crystal; symmetry; method; remark; result
InAlS3; R3m; vdW-DF2; -; harmonic mean of the directional hole effective masses 1.048 m_0
As4Se4I3Br; Cm; r2SCAN+D3(BJ); -; "harmonic mean of the directional hole effective masses 1.067 m_0; highest zone-center phonon frequency of the computed cell 252.0 1/cm; mixing energy relative to AsSeBr and AsSeI in the P21/m structure 1.539 meV atom⁻¹"
Ag3BrCl3Na; P4/mmm, No. 123; r2SCAN+D3(BJ)-ATM; -; "harmonic mean of the directional hole effective masses 0.586 m_0; highest zone-center phonon frequency of the computed cell 213.2 1/cm; mixing energy relative to Na4Cl3Br and Ag4Cl3Br in the Pm-3m structure 3.598 meV atom⁻¹"
BrO4Sb2Tl; P4/mmm, No. 123; TASK; -; "harmonic mean of the directional hole effective masses 0.795 m_0; median energy of optical excitations 6.743 eV"
Mg2Na2PSb; P4mm, No. 99; TPSS; doubtful; harmonic mean of the directional hole effective masses 0.489 m_0
O4SiTi; Cmmm, No. 65; PBEsol; -; "harmonic mean of the directional hole effective masses 1.788 m_0; Hill-averaged shear modulus GH 149.5 GPa; Young's modulus (Voigt–Reuss–Hill average) 375.7 GPa; νH 0.256; aggregate compressional wave velocity VP 10.36 km s⁻¹"
Sr2Sn3O8; C2/m; HSE06; -; "harmonic mean of the directional hole effective masses 3.905 m_0; Hill-averaged shear modulus GH 47.96 GPa; Young's modulus (Voigt–Reuss–Hill average) 126.3 GPa; highest zone-center phonon frequency of the computed cell 629.0 1/cm; νH 0.317; aggregate compressional wave velocity VP 5.620 km s⁻¹"
CaCu2S4Si; I-42m, No. 121; TASK; -; harmonic mean of the directional hole effective masses 0.912 m_0